Calculated properties

formula, symmetry, case, method, remark, result, observed
BiSb3P4Te4, P1, -, MACE-MPA-0+D3(BJ) (machine-learned potential), -, bulk modulus B 22 GPa, -
TaPt₂Cu, P4/mmm, -, PET-OMat-S (machine-learned potential), -, lowest zone-centre optic mode frequency (negative when imaginary) 85.56 1/cm, -
U₂CoS₅, C2/c, +4.5% isotropic strain within the (001) plane, MS-PBEl, -, DOS within ~0.4 eV of EF 0.956 states/eV per atom; spin polarization P close to the Fermi level 98.61 %; largest on-site spin moment 1.894 μ_B, -
UFe2Si2, I4/mmm, -, GGA-PBEsol, -, mean atomic volume 14 A^3/atom, -
ScOI, C2/m, -, r²SCAN+D3(BJ), -, electron band mass 1.57 m0, -
VSiP, P4/nmm, -, SCAN, -, mean atomic volume 13 A^3/atom, -
ordered Al₀.₅Ga₀.₅, R3̄m, -1.5% isotropic strain within the (0001) plane, r²SCAN, "doubtful: the k-mesh, or the interpolation on it, may be too coarse", strain-induced change in total energy 3.830 meV/atom; average in-plane stress (tensile positive) -2.439 GPa, -
Au₂CdGeS₄, Pmn2₁, -, r²SCAN, -, mean atomic volume 23 A^3/atom, -
GdCoPb5, P4/mmm, +1% biaxial strain in the (001) plane, PBEsol+DMFT, -, largest lasting magnetic moment of any d shell in the paramagnetic regime 0.448 μ_B; largest instantaneous d-shell magnetic moment 1.485 μ_B; quasi-particle mass in units of the bare band mass 1.425, -
Cd₂FeHgTe₄, Pmm2, uniaxial strain ∥ [010]: +0.75%, r²SCAN, -, largest on-site spin moment 3.429 μ_B; strain-induced change in total energy 0.251 meV/atom; longitudinal stress in uniaxial tension (+) or compression (−) 0.321 GPa, -
Cd3Mg4SSe6, Cm, -, r²SCAN, -, theoretical direct band gap 2.124 eV, -
Ce₂CuRuSi₂, P4̄m2, +0.75% isotropic strain within the (001) plane, GGA-PBEsol, -, mean atomic volume 19 A^3/atom, -
Ag₈Ge, I4/mmm, -, GGA-PBEsol, -, mean atomic volume 17 A^3/atom, -
RuGe, P63/mmc, started as NiAs type, r²SCAN, -, calculated density 9.378 g/cc; ⟨dNN⟩ 2.489 Å; cell parameter a 3.437 Å; cell length c 6.012 Å; shortest interatomic distance involving Ru 2.489 Å, -
rock-salt RbF, Fm-3m, -, GGA-PBEsol, -, calculated density 3.943 g/cc; ⟨dNN⟩ 2.802 Å; cell parameter a 5.604 Å; average Rb-site bond length (6 nearest neighbors) 2.802 Å, "density = 3.8665 g/cm³ (NaCl structure), a = 5.652 Å (fcc, 298 K)"
MgCu₂I₄, I4̄2m, -, r²SCAN, -, electron band mass 0.25 m0, -